HSE06 ΔSCF on r2SCAN+rVV10 geometries predicts that a surface Hf atom (bonded to 6 O and H; 1.1 Å below the adsorbate-free surface's top heavy atom) beside intact adsorbed B2H6 on bare m-HfO2(-111) surface (adsorbed at a surface density of 0.76 × 10¹⁴ per cm²) (remark: its lab check passed, but had no case like this; at best metastable, as a reacted form is lower; less sure for a transition metal in a compound) has a Hf 4f7/2 binding energy shift relative to the substrate peak of 0.25 eV.

r2SCAN ΔSCF on r2SCAN+rVV10 geometries predicts that a Hf atom (in CHCl2HfO2; bonded to 2 O and 2 Cl, and to 2 O of the surface) of the adsorbed product of the step O-HfCl3* + HCOOH → O-HfCl2(O2CH)* + HCl (earlier: HfCl4 binds at O-H and loses Cl as HCl) on low-cristobalite SiO2 (101) facet terminated by single silanols at 4.9/nm² (adsorbed at a surface density of 0.61 × 10¹⁴ per cm²) (remark: not checked against measurements; the product may have lower forms; less sure for a transition metal in a compound) has a Hf 4f7/2 BE shift from Hf with 4 bonded Cl neighbors in HfCl4 vapor of -0.89 eV, a Hf 4f7/2 CLS in the initial-state approximation, relative to Hf bonded to 4 Cl in an isolated HfCl4 molecule of -0.36 eV and a screening contribution to the Hf 4f7/2 binding energy shift with respect to Hf bound to 4 Cl atoms in gaseous HfCl4 of -0.53 eV.